First-principles data

Task: estimate the PBEsol on rescaled r2SCAN geometries result for the substitutional-interstitial Zr-O pair (Zr on the Cu site) in Cu (space group No. 225) (4.14 Å pair in a 108-site cell, 1 host atom common to both first shells, O–Cu coordination number 6) (remark: not checked against measurements).
Answer: E_bind (> 0 attractive, < 0 repulsive) 0.040 eV